Simulation summary

According to DFT-HSE06, a sheet of PbMnCl2I2 [P2/m] (1 layer) has a valence band maximum below the vacuum level of 6.81 eV.

At the r²SCAN+D3(BJ) level, a two-dimensional crystal of 1T-SnSSe (1 layer) (remark: doubtful) shows a valence band maximum below the vacuum level of 6.30 eV.

At the HSE06@PBE level, the (001) cristobalite SiO2 surface [No. 92] (8.7 Å film) shows a valence band maximum below the vacuum level of 9.50 eV. In experiments on SiO2 (amorphous), the ionisation energy is 9.4 eV.

According to B3LYP, the (110) Mg3Zn2O5 surface [No. 139] (6.4 Å film) has a valence band maximum below the vacuum level of 6.00 eV.

According to rev-vdW-DF2, a sheet of Janus PtSSe [P3m1] (3 layers) (remark: doubtful) has a valence band maximum below the vacuum level of 5.72 eV.

According to HSE06@PBE, a sheet of InGa3Se4 [Cm] (1 layer) (remark: doubtful) has a valence band maximum below the vacuum level of 6.23 eV.

At the PBE+D3(BJ) level, a two-dimensional crystal of LiBiCl4 [No. 12] (1 layer) shows a valence band maximum below the vacuum level of 7.47 eV.

At the PBE+D3(BJ) level, the (10-11) β-quartz-type BeF2 surface (10.0 Å film) shows a valence band maximum below the vacuum level of 8.88 eV.